When ordered Ge₀.₅Si₀.₅S₂ in I4̄ is calculated with r2SCAN, the CBM effective mass is 0.93 m₀.

When lanthanum vanadium oxide (La₂V₂O₇) in I4₁/a is calculated with PBE+U, the enthalpy of formation is -3.17 eV/atom.

When lanthanum iron chromium oxide (LaFeCrO₄) in R3m is calculated with PBE, the V/N is 13.9 Å³/atom.

Measurements on unstrained GaSb (4-coordinated, F-43m) find a bulk modulus of 56.1 GPa. We ran AM05 on 2H-gallium antimonide (in the AlSb lattice) and found that its bulk modulus K is 47 GPa.

We ran PBEsol on AlPNAs in P6̄m2 and found that its electronic density of states near the Fermi level (within about 0.2 eV) is 0.644 states/eV per atom and its average vF is 4.033 10⁵ m/s.

When InGaP2 in P3m1 is calculated with PBEsol, the lowest ω_opt(Γ) (< 0 if imaginary) is 59.87 cm-1.

When mercury zinc selenide (HgZn₅Se₆) in Pm ((001)-plane biaxial strain: +2%) is calculated with r2SCAN, the V/N is 24.4 Å³/atom.

When Pb2HfTiO6 in P4/mmm is calculated with LDA, the ρ_calc is 9.629 g/cm3, the mean distance to the closest neighbouring atom is 2.121 angstrom, the lattice parameter a is 4.004 angstrom, the unit cell dimension c is 7.924 angstrom and the Ti-site bond length averaged over the 6 nearest neighbours is 1.967 angstrom.

We ran revPBE on AgCoO2 in R-3m (on the lattice of NaCoO2) and found that its GH is 39.93 GPa, its E_VRH is 113.6 GPa, its single-crystal elastic constant C11 is 336.5 GPa, its single-crystal elastic constant C12 is 168.3 GPa, its single-crystal elastic constant C13 is 220.3 GPa and its single-crystal elastic constant C33 is 293.3 GPa.

We ran r2SCAN on HfTiMo2C4 in C2/m (-3% uniaxial strain along [010]) and found that its lattice parameter a is 10.48 angstrom, its unit-cell edge length b is 3.001 angstrom, its unit cell dimension c is 5.473 angstrom, its ρ_calc is 9.133 g/cm3, its mean distance to the closest neighbouring atom is 2.146 angstrom and its minimum first-shell distance around C is 2.119 angstrom.

When MgSnSTe in P4/mmm (at 4 GPa) is calculated with PBE (remark: doubtful), the electronic density of states near the Fermi level (within about 0.2 eV) is 0.051 states/eV per atom.

When PbCdS₂O₆ in Pm ((001)-plane biaxial strain: +0.75%) is calculated with PBEsol, the V/N is 13.6 Å³/atom.

When K₂BiSbO₆ in Fm3̄m (at 9 GPa) is calculated with PBE, the V/N is 13.4 Å³/atom.

We ran PBE on a nanosheet of ordered H₂Mg₀.₅Cd₀.₅O₂ (in-plane strain: +1%, biaxial) and found that its CBM effective mass is 0.50 m₀.

We ran PBEsol on Co2NiSi6 in I4/mmm (-1.2% biaxial strain in the (001) plane) and found that its electronic density of states near the Fermi level (within about 0.2 eV) is 0.245 states/eV per atom, its strain energy Es is 2.752 meV/atom and its average in-plane stress (σxx + σyy)/2 (tensile > 0) is -2.800 GPa.

We ran PBE on ordered Sn₀.₃₇₅Si₀.₁₂₅Ge₀.₅ in Cm ((001)-plane biaxial strain: +1%) and found that its V/N is 28.2 Å³/atom.

We ran GW (G0W0@PBE) on ScBN₂ in P3m1 and found that its computed smallest valence-to-conduction band gap at the same k-point is 3.007 eV.

When ordered Ru₃Ge₀.₅Sn₀.₅ in R3̄m is calculated with PBEsol, the ρ_calc is 11.50 g/cm3, the mean distance to the closest neighbouring atom is 2.527 angstrom, the lattice parameter a is 4.294 angstrom, the unit cell dimension c is 21.64 angstrom and the Sn-site bond length averaged over the 8 nearest neighbours is 2.788 angstrom.

When yttrium scandium niobium oxide (Y₂ScNbO₇) in Cm ((010)-plane biaxial strain: -1.2%) is calculated with PBE, the strain energy Es is 2.455 meV/atom and the average in-plane stress (σxx + σyy)/2 (tensile > 0) is -1.956 GPa.

When ordered PbS₀.₅Te₀.₅ in Pmm2 is calculated with r2SCAN, the CBM effective mass is 0.22 m₀.

We ran r2SCAN on AuBr in I41/amd and found that its CBM effective mass is 0.83 m₀.

We ran PBE on MgZnSn4O10 in Amm2 and found that its lowest ω_opt(Γ) (< 0 if imaginary) is 73.25 cm-1.

We ran r2SCAN on a nanosheet of antimony triiodide (SbI₃) (remark: without LO-TO splitting) and found that its highest phonon wavenumber at q = 0 (without LO–TO splitting) is 179 cm-1.

We ran PBEsol on silicon carbide (SiC) in P6̄m2 (remark: doubtful: it includes the strain energy of another functional's geometry) and found that its energy relative to the R3m phase is 1239 meV/atom.